Calculated properties

Calculations on substitutional Er on the C site in Si$_{2}$CN$_{4}$ (Aea2, #41) with DD-RSH-CAM (remark: this charge state isn't settled) yield a shortest Er–N bond length, q = -1 of 1.99 Å, a displacement of Er from the lattice site in charge state -1 of 1.77 Å, a shortest Er–N bond length, q = -2 of 2.02 Å, a displacement of Er from the lattice site in charge state -2 of 1.75 Å, a shortest Er–N bond length, q = -3 of 2.07 Å and a displacement of Er from the lattice site in charge state -3 of 1.75 Å.